DFT results

When a surface Hf atom (bonded to 4 O and 2 F, and to Cl of the adsorbate; 1.1 Å below the adsorbate-free surface's top heavy atom) beside intact adsorbed HfCl4 on fluorinated (001) surface of monoclinic HfO$_{2}$ with a bridging F coverage of 7.6 nm⁻² (0.95 nm⁻² coverage) is calculated with r2SCAN ΔSCF on r2SCAN+rVV10 geometries (remark: its lab check passed, but had no case like this; one of several forms of this termination; the surface is metastable, as it has a lower form; its calibration, in a metal, may not carry over; less sure for a transition metal in a compound), the BE(Hf 4f7/2) relative to E$_{vac}$ of the surface prior to adsorption (single-line experimental calibration) is 23.02 eV.
When a Hf atom (bonded to 4 I, and to O of the surface) of intact adsorbed HfI4 on OH-terminated α-cristobalite SiO$_{2}$(101) bearing 4.9 single Si–OH groups per square nanometer (0.61 nm⁻² coverage) is calculated with r2SCAN ΔSCF on r2SCAN+rVV10 geometries (remark: its lab check passed, but had no case like this; its calibration, in a metal, may not carry over; less sure for a transition metal in a compound), the BE(Hf 4f7/2) relative to E$_{vac}$ of the surface prior to adsorption (single-line experimental calibration) is 22.72 eV.